When wurtzite gallium(III) nitride [P6₃mc] is calculated with r2SCAN, the lattice constant a is 3.183 Å, the lattice constant c is 5.184 Å, the density is 6.114 g/cm³, the mean distance to the nearest neighbour is 1.946 Å and the mean distance from N to its 4 nearest neighbours is 1.947 Å. In experiments on it, a = 3.189, c = 5.185 Å (300 K) and the density is 6.095 g/cm³.
When monoclinic BiSbN₂F₂ [C2/c] is calculated with HSE06@PBE, the theoretical widest gap near the Fermi level is 2.738 eV and the theoretical gap between filled and empty levels is 2.738 eV.
We ran r²SCAN+D3(BJ) on rhombohedral bismuth(III) sulfide (Bi₂S₃) [R-3m] and found that its theoretical widest gap near the Fermi level is 1.011 eV and its theoretical gap between filled and empty levels is 1.011 eV. Experiment gives Bi2S3 (phase not stated) a band gap of 1.3 eV (direct, approximate).
We ran PBE on a (001)-oriented surface of orthorhombic lithium magnesium nitride (film thickness 10.0 Å) and found that its electron affinity is 2.35 eV.